Computed values

1. InSbF6 (C2/m), +2.25% shear strain between [100] and [010]: r2SCAN shear stress 0.139 GPa